Compound; Case; Functional; Remark; Result
OH-terminated amorphous SiO2 (4.1 OH nm⁻²); isopropanol adsorbed, in-plane cell area 1.45 nm²; r2SCAN+rVV10; "one patch of a glass that a learned potential made; the slab has a lower form"; "shortest distance from the molecule's O to the surface's H 1.59 Å; shortest distance from the molecule's H to the surface's O 1.89 Å; Bader charge of the adsorbate 0.05 e"
amorphous Si3N4 surface with 4.3 NH2 nm⁻² and 4.3 NH nm⁻²; "tricarbonyl(trimethylenemethane)ruthenium adsorbed on a full inhibitor layer of pivalic acid (bound by tBuCOOH + NH2* → C5H9O2* + NH3; 3.4 per nm²), less one molecule per cell,, in-plane cell area 1.16 nm²"; r2SCAN+rVV10; "one patch of a glass that a learned potential made; the slab has a lower form"; "shortest distance from the molecule's O to the surface's H 2.14 Å; z-position of the precursor Ru relative to the top heavy atom of the undisturbed layer 0.2 Å; Bader charge of the adsorbate -0.01 e"